DFT results

formula & space group & system & functional & remark & result \\
\hline
the gas-phase ion-pair formation e⁻ + SnMe2F2 → SnMe2F⁺ + F⁻ + e⁻ & - & - & B2GP-PLYP-D3(BJ)//ωB97X-D3(BJ) & not checked against measurements & 0 K thermochemical threshold energy 8.86 eV \\
La/Ta-codoped ZrO2 in the antipolar Pbca phase, 3.12 cation% La and 3.12 cation% Ta & - & stress-free, one quasi-random Zr30LaTaO64 cell & r²SCAN+rVV10 & not checked against measurements & energy relative to the polar orthorhombic Pca2_1 phase -14.8 meV per formula unit \\
unsaturated bond on a Si atom bonded to three other Si atoms, close to the interface of SiO2 on Si(001), model 3 & - & 0.8 Å into the Si from interface 2, total charge -1, reaction: Si-H + H in a bond of the channel → bare Si + H2 & r²SCAN + harmonic transition-state theory & one path at one site in one model; the bonds that change differ from those named; the products have a lower arrangement; only H's modes are counted; no tunnelling; the same calculation in HSE06 missed its lab check & ratio of reverse rate constants for H and D, k_r(H)/k_r(D), at 125 °C 3.7; ratio of reverse rate constants for H and D, k_r(H)/k_r(D), at 400 °C 2.6 \\
gas-phase reaction Al(CH2CHCH2)Cl2 → AlCl2 + CH2CHCH2 & - & - & optB88-vdW//PBE0-D3(BJ) & not checked against measurements & reaction enthalpy at 298 K 249.6 kJ mol⁻¹ \\
bare TiN(100) & - & C atom (in C3H9Si; bonded to 3 H and Si; one of 3 alike) of the adsorbed product of the step SiMe3(NMe2) → SiMe3* + NMe2*, coverage 0.86 per nm² & r²SCAN ΔSCF on r²SCAN+rVV10 geometries & its lab check passed, but had no case like this; the product may have lower forms; the hole is probably overscreened in this small cell & C 1s binding energy (referenced to the Fermi level, calibrated to one measured line) 285.38 eV \\
Zr on free-standing divacancy graphene & - & at the transition state for passing through & r²SCAN+rVV10 & - & perpendicular distance from the mid-plane of the sheet 0.00 angstrom; electrons lost by Zr according to Bader charge analysis 2.24 e; Hirshfeld spin moment of Zr 0.00 μB; net spin magnetization 0 μB; nearest-neighbour Zr–C distance 2.09 angstrom; E_def of the sheet 4.54 eV \\
diamond-cubic Ge & Fd-3m & nearest-neighbor Sb(Ge)–v(Ge) pair, net spin 2 μB at charge -1 and 1 μB at charge -2 & HISS & the spin is unsure; such values missed their lab check & vertical luminescence energy for conduction-band electron capture, initial defect charge -1 0.33 eV; vertical photoionisation energy for electron release from charge state -2 0.60 eV; photon energy of vertical emission on hole capture at charge -2, if radiative 0.47 eV; vertical photoionisation energy for hole release from charge state -1 0.73 eV \\
rupture of the Si–N bond of Si(NHSiH3)3-NH2 (a model cluster for silicon nitride) by a water molecule with the aid of ethane-1,2-diamine in aqueous solution & - & 3 further explicit waters, etchant at 1 mol/L, associative path & ωB97M-V/SMD//B3LYP-D4 & this method missed its lab check; ωB97M-V's Si-N barriers are far below those from measured etch rates & Δ‡G at 25 °C (greatest increase from the reactants or any preceding local minimum) 63.8 kJ mol⁻¹; decadic logarithm of the Eyring–Polanyi rate per bond in s⁻¹ at 25 °C with etchant at 1 mol dm⁻³ 1.6; log k_2 (Eyring, per bond, k_2 in M⁻¹ s⁻¹, 25 °C, infinite dilution) 1.6 \\
SiMe3Cl adsorbed on bare bixbyite Y2O3(111) & - & coverage 0.52 per nm², intact & r²SCAN+rVV10 & at best metastable, as a reacted form is lower in r2SCAN+rVV10 & energy cost of deforming the surface to its adsorbed geometry 0.08 eV; adsorbate distortion energy 0.14 eV; adsorbate-surface interaction energy relative to the deformed fragments -1.30 eV; nonlocal correlation contribution to the adsorption energy (dispersion) -0.35 eV \\
LaNi2Sn2 & I4/mmm & r2SCAN structure & r²SCAN + SOC & - & (ρ₀λ)_a, constant mean free path 13.5 ×10⁻¹⁶ Ω m²; ρλ along the c axis at constant λ 10.7 ×10⁻¹⁶ Ω m²; product of bulk resistivity and electron mean free path ρ_0λ (constant λ, conductivity averaged over directions) 12.4 ×10⁻¹⁶ Ω m² \\
reaction of [In(H2O)6]³⁺ with C3H4N2 in water to yield [In(C3H4N2)(H2O)5]³⁺ and H2O & - & ligand, in any protonation state: imidazole & ωB97M-V/SMD//B3LYP-D4 with 12 explicit outer waters & this method missed its lab check; the method's mean absolute error on like measurements is 1.8 log units & log₁₀ K_bind (25 °C) 6.3; standard reaction Gibbs energy at 25 °C -36.2 kJ mol⁻¹ \\
amorphous In-Ga-Zn oxide (In:Ga:Zn = 1:1:2) & - & O atom (bonded to 1 In and 3 Zn at 1.87 to 2.26 Å), defect-free, quenched sample 1 & r2SCAN & such values missed their lab check; a learned potential made the glass & ¹⁷O quadrupolar coupling constant C_Q 1.59 MHz; η_Q 0.79 \\
a-Si2N2O (NH2: 1.7 nm⁻², OH: 3.4 nm⁻², NH: 3.4 nm⁻²) & - & reaction O-H* + HfCl4 → O-HfCl3* + HCl at a full inhibitor layer of (dimethylamino)trimethylsilane (bound by SiMe3(NMe2) + H* → SiC3H9* + C2H7N; 2.5 per nm²), 1.18 nm² cell & HSE06-D3(BJ)//r²SCAN+rVV10 & not checked against measurements; its edge-sharing tetrahedra may be unusually reactive; one patch of a glass that a learned potential made; the slab has a lower form & energy of the separated products relative to the separated reactants 0.84 eV \\
WOCl4 on bare alpha-Al2O3(0001) & - & coverage 0.73 per nm², intact & RPBE-D3//r²SCAN+rVV10 & not checked against measurements; partly dissociated, with a bond stretched by over 18%; at best metastable, as a reacted form is lower in r2SCAN+rVV10; a bond of the surface opens & adsorption energy (negative if bound) -2.80 eV \\
gaseous Mo(EtCp)H2⁻ & - & quintet, anion of: (ethylcyclopentadienyl)dihydridomolybdenum & r²SCAN-D4//ωB97X-D3(BJ) & a ground state's spin is unsure & spin-state splitting E_triplet − E_quintet (no ZPE) 0.20 eV \\
the aqueous equilibrium [Ni(H2O)6]²⁺ + Cl⁻ ⇌ [NiCl(H2O)5]⁺ + H2O & - & - & LC-ωPBE-D3(BJ)/SMD//B3LYP-D4 with no outer waters & the same calculation in ωB97M-V/SMD missed its lab check; the method's mean absolute error on like measurements is 8.8 log units & log₁₀ K_bind (25 °C) 9.5 \\